According to r2SCAN+rVV10, a neutral Si vacancy defect (VSi) in BeNi₂Si (P4/mmm, tetragonal) (32-atom host supercell, chemical potentials taken from the elemental phases) has an energy of formation of 1.0 eV.
According to HSE06+D3(BJ), a neutral Sb vacancy defect (VSb) in SbP (P-1, triclinic) (periodic cell with 36 atoms) (remark: doubtful: the cells may differ in a second way, such as a distortion that only some of them made, so their differences needn't come from the stated change) has a D(E) averaged from about 0.4 eV below to about 0.4 eV above E_F of 0.109 states/eV per atom.
At the HSE level, the (100) surface of Ni3Cu7 (C2/m) (12.4 Å film) shows a D(E) averaged from about 0.2 eV below to about 0.2 eV above E_F of 0.276 states/eV per atom.
At the GGA-PBEsol level, a neutral native Ti interstitial (Tiᵢ) in RbTi₅Se₈ (C2/m, monoclinic) (28-atom host supercell, chemical potentials taken from the elemental phases) (remark: doubtful: it relaxed to a cell whose proportions differ from the given one's by over 8%) shows an energy of formation of -0.5 eV.
At the HSE03 level, the (1 0 0) surface plane of Zn₂Ga₂Al₃ (C2/m, monoclinic) (22.8 Å thin film) shows a computed band-gap energy of 0.0 eV.
According to r²SCAN, Se incorporated on the In sublattice (SeIn) in CuAu-ordered CuInS₂ (P-4m2, tetragonal) (site fraction 1/8) has a computed largest energy gap near the Fermi level of 0.509 eV and a computed electronic gap between occupied and empty levels of 0.000 eV. As measured, undoped CuInS2 (chalcopyrite, I-42d) has a band gap of 1.5 eV.
According to r²SCAN, a neutral H interstitial in CdIn2GeO6 (R3) (40-atom cell) has a largest host-atom relaxation distance of 0.199 Å.
At the r²SCAN level, the (10-10) surface plane of Ba₂Rh (P-3m1, trigonal) (15.4 Å thin film) shows a D(E) averaged from about 0.2 eV below to about 0.2 eV above E_F of 0.707 states/eV per atom.
According to HSE12s+SOC, the (1 0 0) surface plane of PdZrSb₂ (P4/nmm, tetragonal) (8.5 Å thin film) has a work function Φ of 4.5 eV.
At the PBE0 level, a neutral Ga vacancy (site 2 of 2) in GaBP2 (P3m1) (32-atom cell) (remark: doubtful: the step to a band edge, which was taken from another method's bands, may not hold here) shows a computed electronic gap between occupied and empty levels of 0.000 eV.
According to r2SCAN+rVV10, a neutral Se vacancy (4-fold site) in Tl2Cu2HfSe4 (C2/m) (27-atom cell, from the pure elements) (remark: doubtful: it includes the strain energy of another functional's geometry) has an energy of formation of 2.6 eV.
At the PBEsol+SOC level, the (1 0 0) surface plane of CoNi₂Cu (I4/mmm, tetragonal) (5.2 Å thin film) shows a surface energy per unit area of 2.5 J/m^2.
According to r2SCAN+D3(BJ)-ATM, the (1 1 0) surface plane of CsCl-type ScZn (4.7 Å thin film) has a surface energy per unit area of 1.6 J/m^2.
At the r²SCAN level, Br incorporated on the Te sublattice (Br_{Te}) in Zr₆VTe₂ (P-62m, hexagonal) (with 16.7% bromine) shows an a of 7.780 Å, a cell length c of 3.693 Å, an average distance from the dopant site to its 9 nearest neighbors of 3.007 Å and a relative change in volume per atom of -0.863 %.
At the HSE level, TiTaNi₂Al₂Si₂ (Pmm2, orthorhombic) shows a D(E) averaged from about 0.4 eV below to about 0.4 eV above E_F of 0.428 states/eV per atom and a maximum zone-centre phonon frequency ω_max of the modelled cell of 397.9 cm^-1.
According to SevenNet-l3i5 (machine-learned potential), Y4ScSe4 (I4/m) has a second-order elastic constant C44 of 17.21 GPa, a Hill-averaged Poisson ratio of 0.306, a speed of sound (longitudinal, polycrystalline) of 4.598 km s⁻¹, a transverse sound velocity v_t of the polycrystalline aggregate of 2.431 km s⁻¹ and a Debye temperature Θ_D from the average sound velocity of 278.0 K.